DFT results

monoclinic Ti₄NbN₄ [Cm] / r2SCAN / mass per unit volume: 5.88 g/cm3 / decomposition energy (negative if stable): 62 meV per atom / E_coh: 6.60 eV atom⁻¹ / D(E_F): 0.39 per eV per atom
tetragonal TiTa [P4/nmm] / r2SCAN / average volume per atom: 17.8 Å^3/atom
tetragonal RhVO₄ [P4₃] / r2SCAN / formation energy per atom: -1.85 eV atom⁻¹
Li2Zn3Ge3O4N4 [P2221] / HSE06 / average volume per atom: 11.1 Å^3/atom
rhombohedral Ba₂SbI [R3̄m] / r2SCAN+rVV10 / net spin moment: 0.00 μB per atom
trigonal La₆Ga₂₄Sb₂₉ [P3̄m1] / PBEsol / calculated bandgap: 0.00 eV
Tl3SbS3 [R3m], (11-20) surface / r2SCAN+rVV10 / surface energy per unit area: 0.38 J/m²
monoclinic Cu₂ZnSiSe₂S₂ [C2] / AMSET without the carriers' screening of phonons (r2SCAN's bands fitted to HSE06's, with spin-orbit coupling) / n-type carrier mobility at 600 K computed with AMSET: 138 cm²/Vs / maximum n-type power factor at 600 K (AMSET): 5.8 μW/(cm K²) / Seebeck coefficient calculated with AMSET at 600 K and an electron concentration of 10¹⁹ cm⁻³: -193 uV/K / peak n-type ZT at 600 K with an assumed lattice thermal conductivity: 0.28 / μ_e (AMSET, 600 K, second-best axis): 143 cm²/Vs / 1/τ_POP (electrons, pure crystal, 600 K): 53.1 per ps